First-principles data

α-quartz SiO2 in P3221, vacancy of O next to a vacancy of O, charge 0, atom: Si with 3 O at 1.63 to 1.64 Å and 1 Si at 2.40 Å, 1.4 Å from the defect; PBEsol ΔSCF on r2SCAN geometries (remark: such values missed their lab check; the frozen core may make Si's shifts 10 to 20% too large); Si 2p XPS chemical shift relative to the defect-free host -0.58 eV
nonpolar layered hexagonal Al0.67Sc0.33N with its layers held flat and beryllium substituting for 4.17% of the cations and oxygen for 4.17% of the anions, zero pressure, one Al30Sc16Be2N46O2 SQS; r²SCAN (remark: not checked against measurements); energy difference from the wurtzite phase, E − E_wurtzite 99.6 meV per formula unit